When ZrCl₃ (zirconium(III) chloride) (space group P6₃/mcm) (under +1.6% of biaxial strain in the (0001) plane) is calculated with optB88-vdW (remark: doubtful: the k-points may have missed a band edge, or a crossing of bands), the electronic density of states near the Fermi level (within about 0.4 eV) is 0.494 states/eV per atom. We ran PBEsol on a neutral W monovacancy (V_W) (next to 12 Al) in Al₅NiW₂ (space group P4/mmm) (32-atom cell) (remark: doubtful) and found that its electronic density of states near the Fermi level (within about 0.4 eV) is 0.401 states/eV per atom and its total magnetic moment per cell is 0.005 μB. We ran PBE on a neutral As interstitial in Ga2NAs (space group P3m1) (36-atom cell) and found that its electronic density of states near the Fermi level (within about 0.4 eV) is 0.185 states/eV per atom. When HfWS₂Te₂ (space group P3m1) is calculated with r2SCAN, the electronic density of states near the Fermi level (within about 0.4 eV) is 0.369 states/eV per atom. When Hf6C5 (space group C2/m) is calculated with optB88-vdW, the electronic density of states near the Fermi level (within about 0.4 eV) is 0.234 states/eV per atom. We ran r2SCAN on a substitutional Ta impurity at the W site (Ta_W) in ReWO₆ (space group P4/mmm) (1 in 4) (remark: doubtful) and found that its electronic density of states near the Fermi level (within about 0.4 eV) is 0.155 states/eV per atom. When Au substituting for Pt in PtNiAl2 (space group I4/mmm) (1 in 8) is calculated with r2SCAN+SOC, the electronic density of states near the Fermi level (within about 0.4 eV) is 0.382 states/eV per atom. We ran r2SCAN on VTiGe₄ (space group F222) and found that its electronic density of states near the Fermi level (within about 0.4 eV) is 0.435 states/eV per atom. We ran PBE on neutral antisite Ge on the Si sublattice (Ge_Si) (site 2 of 4) in ordered PtGe₀.₃₇₅Si₀.₆₂₅ (space group Pm) (32-atom cell) and found that its electronic density of states near the Fermi level (within about 0.4 eV) is 0.279 states/eV per atom. When a substitutional Pb impurity at the In site (Pb_In) (next to 4 Sb) in In₃PSb₂ (space group P3m1) (1 in 12) is calculated with PBE+D3(BJ), the electronic density of states near the Fermi level (within about 0.4 eV) is 0.136 states/eV per atom. We ran LDA on a neutral In interstitial (Inᵢ) in Ga₂InScSe₆ (space group P3̄m1) (40-atom cell) and found that its electronic density of states near the Fermi level (within about 0.4 eV) is 0.197 states/eV per atom. We ran PBE on MoAl5 (space group P6322) and found that its electronic density of states near the Fermi level (within about 0.4 eV) is 0.199 states/eV per atom. We ran PBE on Pd substituting for Ni (site 1 of 3) in Co2PtNi3Si6 (space group Pm) (8.33% Pd) and found that its electronic density of states near the Fermi level (within about 0.4 eV) is 0.280 states/eV per atom. We ran PBEsol on MoTaSe₄ (space group P6̄m2) and found that its electronic density of states near the Fermi level (within about 0.4 eV) is 0.367 states/eV per atom. We ran PBE on Te₂MoO₉ (space group Cmmm) (remark: doubtful) and found that its electronic density of states near the Fermi level (within about 0.4 eV) is 0.117 states/eV per atom. When Ag₂LaLi (space group P4/mmm) is calculated with PW91, the electronic density of states near the Fermi level (within about 0.4 eV) is 0.636 states/eV per atom. When ordered Ta₂Mo₀.₅W₀.₅CN₂ (space group Cm) is calculated with PBEsol, the electronic density of states near the Fermi level (within about 0.4 eV) is 0.124 states/eV per atom and the energy relative to the composition-weighted average of Ta₂WCN₂ and Ta₂MoCN₂ in their Amm2 forms is -0.371 meV atom⁻¹. When Sn substituting for Al in Ti4Al2CN (space group P-3m1) (1 in 8) is calculated with optB88-vdW, the electronic density of states near the Fermi level (within about 0.4 eV) is 0.427 states/eV per atom. We ran PBEsol on Ta₅Si₃ (pentatantalum trisilicide) (space group Fmmm) and found that its electronic density of states near the Fermi level (within about 0.4 eV) is 0.370 states/eV per atom. We ran r2SCAN on C14 YMg₂ and found that its electronic density of states near the Fermi level (within about 0.4 eV) is 0.941 states/eV per atom. We ran PBE on In₂Li (space group P3̄m1) and found that its electronic density of states near the Fermi level (within about 0.4 eV) is 0.352 states/eV per atom. We ran LDA on Zn substituting for Rh (site 1 of 3) in Ru2Rh3Co3 (space group P3m1) (16.7% Zn) and found that its electronic density of states near the Fermi level (within about 0.4 eV) is 1.357 states/eV per atom, its spin polarization near the Fermi level is -9.18 %, its total magnetic moment per cell is 6.765 μB and its maximum site-projected spin moment is 1.810 μB. When BaCdO2 (space group P4/mmm) is calculated with r2SCAN (remark: doubtful), the electronic density of states near the Fermi level (within about 0.4 eV) is 0.092 states/eV per atom. We ran r2SCAN on Sn₃GaZr₅ (space group P6₃/mcm) and found that its electronic density of states near the Fermi level (within about 0.4 eV) is 0.559 states/eV per atom. We ran PBEsol on a neutral N monovacancy (V_N) (site 1 of 5) in Al₆N₅P (space group P3m1) (36-atom cell) and found that its electronic density of states near the Fermi level (within about 0.4 eV) is 0.180 states/eV per atom. When PdIrSi₂ (space group Pmm2) is calculated with PBEsol, the electronic density of states near the Fermi level (within about 0.4 eV) is 0.303 states/eV per atom. When Mo₃TaS₄Se₄ (space group P3m1) is calculated with rev-vdW-DF2, the electronic density of states near the Fermi level (within about 0.4 eV) is 0.213 states/eV per atom. When ZnZr₂Cu₃ (space group P3̄m1) is calculated with LDA, the electronic density of states near the Fermi level (within about 0.4 eV) is 0.641 states/eV per atom. We ran PBEsol on a neutral Te monovacancy (V_Te) (next to 3 Ge and 3 Te) in GeSb₂Te₄ (GST-124) (space group R3̄m) (28-atom cell) and found that its electronic density of states near the Fermi level (within about 0.4 eV) is 0.525 states/eV per atom. We ran PBEsol on Al3GaAs4 (space group Pm-3m) and found that its electronic density of states near the Fermi level (within about 0.4 eV) is 0.405 states/eV per atom. When L21 ZnNi₂Ge is calculated with LDA, the electronic density of states near the Fermi level (within about 0.4 eV) is 0.516 states/eV per atom. We ran PBE on a substitutional Sn impurity at the Ge site (Sn_Ge) (4-fold site) in HfBaGe₂Cl (space group Cc) (25% Sn) and found that its electronic density of states near the Fermi level (within about 0.4 eV) is 0.405 states/eV per atom.